First-principles data

Q: What does PBE+D4 give for Ga8Se5S3 [P3m1]?
A: The calculated largest spacing between adjacent energy levels near the Fermi level is 0.958 eV and the calculated occupied-unoccupied gap is 0.958 eV.